DFT results

DFT-PBE run on B2 MgY (Pm-3m), (110) surface, 16.1 Å film finished: specific surface energy = 0.97 J/m^2
DFT-PBE run on TiHfN(010) surface (Cmmm, No. 65), t_film = 11.2 Å finished: specific surface energy = 2.63 J/m^2
PET-OMat-S (machine-learned potential) run on ZrHfC2(11-20) surface (R-3m, No. 166), t_film = 9.9 Å finished: specific surface energy = 3.15 J/m^2
PET-MAD-S 1.6 (machine-learned potential) run on Zn2CaAs2(11-20) surface (P-3m1, No. 164), t_film = 8.4 Å finished: specific surface energy = 0.75 J/m^2
DFT-r2SCAN run on rock salt ScS(001) surface, t_film = 7.7 Å (remark: doubtful: it includes the strain energy of another functional's geometry) finished: specific surface energy = 0.53 J/m^2
DFT (LDA) run on rhombohedral GeSe(11-20) surface, t_film = 3.9 Å (remark: doubtful: it includes the strain energy of another functional's geometry) finished: specific surface energy = 0.38 J/m^2
MACE-MPA-0 (machine-learned potential) run on LaNbO4 (I41/a), (001) surface, 5.8 Å film finished: specific surface energy = 0.65 J/m^2
DFT-PBEsol run on Cu3KS2(100) surface (C2/m, No. 12), t_film = 19.8 Å finished: specific surface energy = 0.53 J/m^2
PET-OMat-S (machine-learned potential) run on VO2(R), (001) face, t_film = 4.2 Å finished: specific surface energy = 1.67 J/m^2
DFT-PBEsol run on beta-PbLi(110) surface (Pm-3m, No. 221), t_film = 22.7 Å (remark: doubtful: it includes the strain energy of another functional's geometry) finished: specific surface energy = 0.56 J/m^2
rigid-ion Morse (force field) run on ZnMgO2(11-20) surface (P-6m2, No. 187), t_film = 8.8 Å finished: specific surface energy = 1.15 J/m^2
DFT-PBE run on RuMo(11-20) surface (P-6m2, No. 187), t_film = 9.6 Å (remark: doubtful: it includes the strain energy of another functional's geometry) finished: specific surface energy = 2.62 J/m^2
SevenNet-l3i5 (machine-learned potential) run on SrMgO2 (Pnma), (001) surface, 16.3 Å film finished: specific surface energy = 0.99 J/m^2
DFT-PBE run on MoTaN2(10-10) surface (P-3m1, No. 164), t_film = 10.0 Å finished: specific surface energy = 1.95 J/m^2
DFT (LDA) run on Al4ZnPd(100) surface (I422, No. 97), t_film = 9.3 Å (remark: doubtful: it includes the strain energy of another functional's geometry) finished: specific surface energy = 1.21 J/m^2
DFT-PBEsol run on RbTlTe (Pnma), (010) surface, 7.7 Å film finished: specific surface energy = 0.21 J/m^2
EAM (force field) run on PdCoFe(100) surface (I4mm, No. 107), t_film = 7.0 Å finished: specific surface energy = 1.94 J/m^2
PBE+D4 run on LaO(110) surface (Fm-3m, No. 225), t_film = 9.0 Å (remark: doubtful: it includes the strain energy of another functional's geometry) finished: specific surface energy = 1.58 J/m^2
PET-OMAD-S (machine-learned potential) run on Li2SiO3 (Cmc21), (110) surface, 13.7 Å film finished: specific surface energy = 1.59 J/m^2
DFT-PBEsol run on MnP-type NiSi(100) surface (Pnma, No. 62), t_film = 12.7 Å finished: specific surface energy = 2.44 J/m^2
DFT-PBEsol run on MnP-type WP(100) surface, t_film = 5.7 Å (remark: doubtful: it includes the strain energy of another functional's geometry) finished: specific surface energy = 2.48 J/m^2
MACE-MPA-0 (machine-learned potential) run on Pt2Si(100) surface (I4/mmm, No. 139), t_film = 5.9 Å (remark: doubtful) finished: specific surface energy = 1.42 J/m^2
DFT (LDA) run on Ge4Si3C(11-20) surface (R3m, No. 160), t_film = 9.4 Å (remark: doubtful: it includes the strain energy of another functional's geometry) finished: specific surface energy = 0.89 J/m^2
r²SCAN+D4 run on CuLaOSe(100) surface (P4/nmm, No. 129), t_film = 4.0 Å (remark: doubtful: it includes the strain energy of another functional's geometry) finished: specific surface energy = 0.86 J/m^2